First-principles data

Pb₂GeSbS₅ in Cmc2₁
functional: r2SCAN+rVV10
number of electrons in occupied 5s states per Sb atom: 1.9
antimony 5s band centre (filled states only, Fermi level at zero): -9.32 eV
number of electrons in occupied 5p states per Sb atom: 2.4
number of electrons in occupied 3p states per S atom: 4.6
sulfur 3p band centre (filled states only, Fermi level at zero): -3.89 eV

Ti₃Ir₂In₃ in P6̄2m
functional: DFT-r2SCAN
number of electrons in occupied 5p states per In atom: 2.4
indium 5p band centre (filled states only, Fermi level at zero): -3.53 eV

La₂ZrIr₄Ge₃ in P4̄m2
functional: DFT-r2SCAN
number of electrons in occupied 5d states per Ir atom: 8.0
iridium 5d band centre (filled states only, Fermi level at zero): -3.01 eV
number of electrons in occupied 4s states per Ge atom: 1.4
germanium 4s band centre (filled states only, Fermi level at zero): -9.52 eV
number of electrons in occupied 4p states per Ge atom: 2.8
germanium 4p band centre (filled states only, Fermi level at zero): -3.87 eV

Ba₂CuAuP₂ in P6̄m2
functional: r2SCAN+rVV10
number of electrons in occupied 3p states per P atom: 4.6
phosphorus 3p band centre (filled states only, Fermi level at zero): -2.97 eV